Calculated properties

compound & symmetry & functional & remark & alloy formation enthalpy from the I4/mcm parent compounds Mn2B and Mn2C [meV per atom] \\
\hline
Mn8BC3 & P422, #89 & LAK & doubtful: it includes the strain energy of another functional's geometry & 341.3 \\